Simulation summary

Calculations on a (001) slab of tetragonal ZnSnSb2 (space group P-4m2) (14.1 Å thin film) with GGA-PBEsol yield a surface energy per unit area of 0.21 J/m2.

Calculations on a (111) slab of AuCu3-type YIn3 (5.3 Å thin film) with r²SCAN yield a surface energy per unit area of 0.80 J/m2.